Ca4P (space group Pm-3m) by r²SCAN+rVV10 => imaginary dielectric function ε_2 (interband only) at 0.5 eV 29, imaginary dielectric function ε_2 (interband only) at 0.75 eV 28, imaginary dielectric function ε_2 (interband only) at 1 eV 22, imaginary dielectric function ε_2 (interband only) at 1.25 eV 16, imaginary dielectric function ε_2 (interband only) at 1.5 eV 13, imaginary dielectric function ε_2 (interband only) at 2 eV 5.7
half-Heusler HoAuPb by r2SCAN meta-GGA => imaginary dielectric function ε_2 (interband only) at 0.5 eV 9.0, imaginary dielectric function ε_2 (interband only) at 0.75 eV 11, imaginary dielectric function ε_2 (interband only) at 1 eV 12, imaginary dielectric function ε_2 (interband only) at 1.25 eV 14, imaginary dielectric function ε_2 (interband only) at 1.5 eV 24, imaginary dielectric function ε_2 (interband only) at 2 eV 32
BiIn₂MoO₈ (space group Cmmm, orthorhombic) by r2SCAN meta-GGA => imaginary dielectric function ε_2 (interband only) at 0.5 eV 0.00, imaginary dielectric function ε_2 (interband only) at 0.75 eV 0.00, imaginary dielectric function ε_2 (interband only) at 1 eV 0.00, imaginary dielectric function ε_2 (interband only) at 1.25 eV 0.05, imaginary dielectric function ε_2 (interband only) at 1.5 eV 0.49, imaginary dielectric function ε_2 (interband only) at 2 eV 1.4
Sr₂Pd₃Cu (space group R3̄m, rhombohedral) by r2SCAN meta-GGA => imaginary dielectric function ε_2 (interband only) at 0.5 eV 18, imaginary dielectric function ε_2 (interband only) at 0.75 eV 25, imaginary dielectric function ε_2 (interband only) at 1 eV 30, imaginary dielectric function ε_2 (interband only) at 1.25 eV 27, imaginary dielectric function ε_2 (interband only) at 1.5 eV 18, imaginary dielectric function ε_2 (interband only) at 2 eV 21
Cu₃Se₄ (space group C2/m, monoclinic) by r2SCAN meta-GGA => imaginary dielectric function ε_2 (interband only) at 3 eV 6.4, imaginary dielectric function ε_2 (interband only) at 5 eV 5.9
Y₂AlS (space group Cmcm, orthorhombic) by r2SCAN meta-GGA => imaginary dielectric function ε_2 (interband only) at 0.5 eV 40, imaginary dielectric function ε_2 (interband only) at 0.75 eV 39, imaginary dielectric function ε_2 (interband only) at 1 eV 30, imaginary dielectric function ε_2 (interband only) at 1.25 eV 21, imaginary dielectric function ε_2 (interband only) at 1.5 eV 16, imaginary dielectric function ε_2 (interband only) at 2 eV 10
RuRh6Zn (space group P4/mmm) by r2SCAN meta-GGA => imaginary dielectric function ε_2 (interband only) at 0.5 eV 139, imaginary dielectric function ε_2 (interband only) at 0.75 eV 108, imaginary dielectric function ε_2 (interband only) at 1 eV 94, imaginary dielectric function ε_2 (interband only) at 1.25 eV 105, imaginary dielectric function ε_2 (interband only) at 1.5 eV 69, imaginary dielectric function ε_2 (interband only) at 2 eV 35
ZrTa₅ (space group Cmmm, orthorhombic) by r2SCAN meta-GGA => imaginary dielectric function ε_2 (interband only) at 3 eV 13, imaginary dielectric function ε_2 (interband only) at 5 eV 16
LaSc₄Al₅ (space group P4/mmm, tetragonal) by r2SCAN meta-GGA => imaginary dielectric function ε_2 (interband only) at 0.5 eV 28, imaginary dielectric function ε_2 (interband only) at 0.75 eV 32, imaginary dielectric function ε_2 (interband only) at 1 eV 33, imaginary dielectric function ε_2 (interband only) at 1.25 eV 34, imaginary dielectric function ε_2 (interband only) at 1.5 eV 33, imaginary dielectric function ε_2 (interband only) at 2 eV 26
SrCu2P2 (space group I4/mmm) by r2SCAN meta-GGA => imaginary dielectric function ε_2 (interband only) at 0.5 eV 7.2, imaginary dielectric function ε_2 (interband only) at 0.75 eV 6.2, imaginary dielectric function ε_2 (interband only) at 1 eV 8.2, imaginary dielectric function ε_2 (interband only) at 1.25 eV 9.0, imaginary dielectric function ε_2 (interband only) at 1.5 eV 17, imaginary dielectric function ε_2 (interband only) at 2 eV 12
ScMnCoB₂ (space group I4̄m2, tetragonal) by r2SCAN meta-GGA => imaginary dielectric function ε_2 (interband only) at 3 eV 15, imaginary dielectric function ε_2 (interband only) at 5 eV 7.6
Y5IrCu4 (space group P4/mmm) by r2SCAN meta-GGA => imaginary dielectric function ε_2 (interband only) at 0.5 eV 82, imaginary dielectric function ε_2 (interband only) at 0.75 eV 42, imaginary dielectric function ε_2 (interband only) at 1 eV 21, imaginary dielectric function ε_2 (interband only) at 1.25 eV 12, imaginary dielectric function ε_2 (interband only) at 1.5 eV 8.3, imaginary dielectric function ε_2 (interband only) at 2 eV 7.2
B2 CoBe by r2SCAN meta-GGA => imaginary dielectric function ε_2 (interband only) at 3 eV 14, imaginary dielectric function ε_2 (interband only) at 5 eV 4.0
La₂Ir₃Sn (space group R3̄m, rhombohedral) by r2SCAN meta-GGA => imaginary dielectric function ε_2 (interband only) at 0.5 eV 82, imaginary dielectric function ε_2 (interband only) at 0.75 eV 49, imaginary dielectric function ε_2 (interband only) at 1 eV 30, imaginary dielectric function ε_2 (interband only) at 1.25 eV 30, imaginary dielectric function ε_2 (interband only) at 1.5 eV 27, imaginary dielectric function ε_2 (interband only) at 2 eV 21
ScRhPdGa (space group I-4m2) by r2SCAN meta-GGA => imaginary dielectric function ε_2 (interband only) at 0.5 eV 26, imaginary dielectric function ε_2 (interband only) at 0.75 eV 21, imaginary dielectric function ε_2 (interband only) at 1 eV 20, imaginary dielectric function ε_2 (interband only) at 1.25 eV 24, imaginary dielectric function ε_2 (interband only) at 1.5 eV 21, imaginary dielectric function ε_2 (interband only) at 2 eV 17
La₃Ni₂Ge₄ (space group C2/m, monoclinic) by r2SCAN meta-GGA => imaginary dielectric function ε_2 (interband only) at 3 eV 12, imaginary dielectric function ε_2 (interband only) at 5 eV 9.9
Zr₉In₂Sn (space group P4/mmm, tetragonal) by r2SCAN meta-GGA => imaginary dielectric function ε_2 (interband only) at 3 eV 14, imaginary dielectric function ε_2 (interband only) at 5 eV 6.0
Ca₂Pt₄CuSn₃ (space group P4̄m2, tetragonal) by r2SCAN meta-GGA => imaginary dielectric function ε_2 (interband only) at 3 eV 7.7, imaginary dielectric function ε_2 (interband only) at 5 eV 6.2
YRh₂Ga₃ (space group P6/mmm, hexagonal) by r2SCAN meta-GGA => imaginary dielectric function ε_2 (interband only) at 0.5 eV 90, imaginary dielectric function ε_2 (interband only) at 0.75 eV 51, imaginary dielectric function ε_2 (interband only) at 1 eV 41, imaginary dielectric function ε_2 (interband only) at 1.25 eV 18, imaginary dielectric function ε_2 (interband only) at 1.5 eV 10, imaginary dielectric function ε_2 (interband only) at 2 eV 8.4
Cu₃WSe₄ (space group P4̄3m, cubic) by r2SCAN meta-GGA => imaginary dielectric function ε_2 (interband only) at 3 eV 7.6, imaginary dielectric function ε_2 (interband only) at 5 eV 4.0
Nb2B3 (space group Cmcm) by r2SCAN meta-GGA => imaginary dielectric function ε_2 (interband only) at 3 eV 14, imaginary dielectric function ε_2 (interband only) at 5 eV 12
Ti₆MoRu₅ (space group Immm, orthorhombic) by r2SCAN meta-GGA => imaginary dielectric function ε_2 (interband only) at 0.5 eV 30, imaginary dielectric function ε_2 (interband only) at 0.75 eV 20, imaginary dielectric function ε_2 (interband only) at 1 eV 11, imaginary dielectric function ε_2 (interband only) at 1.25 eV 11, imaginary dielectric function ε_2 (interband only) at 1.5 eV 21, imaginary dielectric function ε_2 (interband only) at 2 eV 44
GaTaSe₂ (space group P6̄m2, hexagonal) by r2SCAN meta-GGA => imaginary dielectric function ε_2 (interband only) at 0.5 eV 27, imaginary dielectric function ε_2 (interband only) at 0.75 eV 36, imaginary dielectric function ε_2 (interband only) at 1 eV 19, imaginary dielectric function ε_2 (interband only) at 1.25 eV 7.4, imaginary dielectric function ε_2 (interband only) at 1.5 eV 5.4, imaginary dielectric function ε_2 (interband only) at 2 eV 11
Ba6In2OF (space group Fm-3m) by r²SCAN+rVV10 => imaginary dielectric function ε_2 (interband only) at 0.5 eV 28, imaginary dielectric function ε_2 (interband only) at 0.75 eV 16, imaginary dielectric function ε_2 (interband only) at 1 eV 15, imaginary dielectric function ε_2 (interband only) at 1.25 eV 17, imaginary dielectric function ε_2 (interband only) at 1.5 eV 15, imaginary dielectric function ε_2 (interband only) at 2 eV 11